Simulation summary

PBEsol run on monoclinic RhCoNb10 (C2/m, No. 12) finished: shortest distance from Co to its first shell of neighbours = 2.715 Å, longest distance from Co to its first shell of neighbours = 2.788 Å
r2SCAN run on CoAs2 (P21/c) finished: shortest distance from Co to its first shell of neighbours = 2.300 Å, longest distance from Co to its first shell of neighbours = 2.398 Å